Simulation summary

According to rev-vdW-DF2, the band of the O-H stretch of weakly hydrogen-bonded OH bonded to Si (one mode per cell) at the reacting site before the step O-H* + O-Ru(C5H5)* → (O)2Ru* + CpH (earlier: RuCp2 binds at O-H and loses Cp as CpH) on OH-terminated amorphous SiO₂ (4.1 OH nm⁻²) (1.5 nm² per periodic cell) (remark: one small patch, and a learned potential made the glass) has a d_avg of the bonds involved in the stretching mode of 0.975 Å.